1. Al3Sc [Pm-3m], free-standing 3.07 nm thick (111) film, 13 atomic layers, with 3.5 N atoms/nm² adsorbed in an ordered layer on the top face, 300 K, current along [1-21]: PBEsol on rescaled r²SCAN geometries (remark: not checked against measurements) ballistic conductance per width G/W at -0.2 eV relative to the Fermi level 14.4 G₀/nm, ballistic conductance per width G/W at -0.1 eV relative to the Fermi level 14.0 G₀/nm, ballistic conductance per width G/W at +0.1 eV relative to the Fermi level 13.3 G₀/nm, ballistic conductance per width G/W at +0.2 eV relative to the Fermi level 13.5 G₀/nm
2. TiSi2 [Fddd], unsupported 1.7-nm-thick nanosheet with (001) faces, made, short axis a, long axis c, 8 layers of atoms, ordered N adsorption on the top surface only, areal density 5.1 at./nm², temperature 300 K, transport direction [100]: RPBE on rescaled r²SCAN geometries (remark: not checked against measurements; functionals differ widely on its moments) width-normalised Sharvin conductance GSh/W 10.8 G₀/nm, ballistic electrical conductance divided by cross-section area 0.486 ×10¹⁵ S/m², per-area ballistic conductance ratio (G/A)/(G/A)_bulk 0.734, electrical conductivity normalized to the bulk value for the same constant relaxation time 0.477, ballistic conductance relative to the clean film along the same crystal direction 0.912
3. NiAl [Pm-3m], free-standing 1.07 nm thick (111) film, 13 atomic layers, both faces Al-terminated, 300 K, current along [1-21]: r²SCAN (remark: not checked against measurements) width-normalised Sharvin conductance GSh/W 9.41 G₀/nm, ballistic electrical conductance divided by cross-section area 0.679 ×10¹⁵ S/m², per-area ballistic conductance ratio (G/A)/(G/A)_bulk 0.648, electrical conductivity normalized to the bulk value for the same constant relaxation time 0.675
4. IrSi [Pnma], free-standing 0.55 nm thick (100) film, 6 atomic layers, both faces Si-terminated and cut 1.00 Å above the next Ir layer, 300 K, current along [010]: PBEsol + non-self-consistent spin-orbit coupling on rescaled r²SCAN geometries (remark: not checked against measurements) ballistic conductance per width G/W at -0.2 eV relative to the Fermi level 5.21 G₀/nm, ballistic conductance per width G/W at -0.1 eV relative to the Fermi level 4.41 G₀/nm, ballistic conductance per width G/W at +0.1 eV relative to the Fermi level 2.80 G₀/nm, ballistic conductance per width G/W at +0.2 eV relative to the Fermi level 3.05 G₀/nm
5. NiSi2 [Fm-3m], free-standing 3.11 nm thick (111) film, 30 atomic layers, both faces Si-terminated and cut 0.78 Å above the next Ni layer, 300 K, current along [1-21]: r²SCAN (remark: not checked against measurements) width-normalised Sharvin conductance GSh/W 18.6 G₀/nm, ballistic electrical conductance divided by cross-section area 0.463 ×10¹⁵ S/m², per-area ballistic conductance ratio (G/A)/(G/A)_bulk 0.810, electrical conductivity normalized to the bulk value for the same constant relaxation time 0.686
6. RuAl [Pm-3m], free-standing 0.78 nm thick (111) film, 9 atomic layers, both faces Al-terminated, 300 K, current along [1-21]: PBEsol + non-self-consistent spin-orbit coupling on rescaled r²SCAN geometries (remark: not checked against measurements) ballistic conductance per width G/W at -0.2 eV relative to the Fermi level 7.41 G₀/nm, ballistic conductance per width G/W at -0.1 eV relative to the Fermi level 6.33 G₀/nm, ballistic conductance per width G/W at +0.1 eV relative to the Fermi level 5.23 G₀/nm, ballistic conductance per width G/W at +0.2 eV relative to the Fermi level 5.87 G₀/nm
7. Cu [Fm-3m], free-standing 0.72 nm thick (100) film, 4 atomic layers, 300 K, current along [011]: RPBE on rescaled r²SCAN geometries (remark: not checked against measurements) ballistic conductance per width G/W at -0.2 eV relative to the Fermi level 10.0 G₀/nm, ballistic conductance per width G/W at -0.1 eV relative to the Fermi level 10.1 G₀/nm, ballistic conductance per width G/W at +0.1 eV relative to the Fermi level 11.2 G₀/nm, ballistic conductance per width G/W at +0.2 eV relative to the Fermi level 11.8 G₀/nm
8. WSi2 [I4/mmm], unsupported 2.97-nm-thick nanosheet with (101) faces, made, 30-atomic-layer slab, both surfaces Si-terminated, unrelaxed spacing of 0.99 Å to the subsurface W layer, T = 300 K, transport along [1-1-1]: r²SCAN (remark: not checked against measurements) ballistic conductance per width G/W at -0.2 eV relative to the Fermi level 9.61 G₀/nm, ballistic conductance per width G/W at -0.1 eV relative to the Fermi level 9.16 G₀/nm, ballistic conductance per width G/W at +0.1 eV relative to the Fermi level 8.44 G₀/nm, ballistic conductance per width G/W at +0.2 eV relative to the Fermi level 7.15 G₀/nm
9. W [Im-3m], unsupported 0.22-nm-thick nanosheet with (110) faces, made, 1 atom thick, at 300 K, current in the [1-1-1] direction: r²SCAN (remark: not checked against measurements) ballistic conductance per width G/W at -0.2 eV relative to the Fermi level 8.94 G₀/nm, ballistic conductance per width G/W at -0.1 eV relative to the Fermi level 8.88 G₀/nm, ballistic conductance per width G/W at +0.1 eV relative to the Fermi level 8.87 G₀/nm, ballistic conductance per width G/W at +0.2 eV relative to the Fermi level 8.90 G₀/nm
10. MoP [P-6m2], free-standing 3.02 nm thick (0001) film, 19 atomic layers, both faces Mo-terminated, 300 K, current along [11-20]: RPBE on rescaled r²SCAN geometries (remark: not checked against measurements) width-normalised Sharvin conductance GSh/W 23.3 G₀/nm, ballistic electrical conductance divided by cross-section area 0.594 ×10¹⁵ S/m², per-area ballistic conductance ratio (G/A)/(G/A)_bulk 0.984, electrical conductivity normalized to the bulk value for the same constant relaxation time 0.701
11. Au [Fm-3m], free-standing 1.24 nm thick (100) film, 6 atomic layers, 300 K, current along [001]: PBEsol + non-self-consistent spin-orbit coupling on rescaled r²SCAN geometries (remark: not checked against measurements) ballistic conductance per width G/W at -0.2 eV relative to the Fermi level 12.6 G₀/nm, ballistic conductance per width G/W at -0.1 eV relative to the Fermi level 12.5 G₀/nm, ballistic conductance per width G/W at +0.1 eV relative to the Fermi level 12.3 G₀/nm, ballistic conductance per width G/W at +0.2 eV relative to the Fermi level 13.1 G₀/nm
12. Co [Fm-3m], unsupported 0.73-nm-thick nanosheet with (110) faces, made, [1-10] transport, 6 ML slab, 300 K: RPBE on rescaled PBEsol geometries (remark: not checked against measurements) ballistic conductance per width G/W at -0.2 eV relative to the Fermi level 13.4 G₀/nm, ballistic conductance per width G/W at -0.1 eV relative to the Fermi level 13.1 G₀/nm, ballistic conductance per width G/W at +0.1 eV relative to the Fermi level 12.0 G₀/nm, ballistic conductance per width G/W at +0.2 eV relative to the Fermi level 12.8 G₀/nm